We ran PBEsol on Ag2AlF5 (space group P4/mmm) (remark: doubtful) and found that its orientationally averaged effective hole mass (harmonic average) is 2.268 m₀.

We ran LDA on CuPt-ordered InGaAs<sub>2</sub>(11-20) surface (4.2 Å thick film) and found that its electron affinity is 3.8 eV.

We ran r2SCAN on a neutral Y vacancy in YCo2Ge2 (space group I4/mmm) (25-atom cell, from the pure elements) (remark: doubtful: it includes the strain energy of another functional's geometry) and found that its E<sub>f</sub> is 4.1 eV.

When a two-dimensional structure of MoS<sub>2</sub> is calculated with LDA, the IP is 6.2 eV.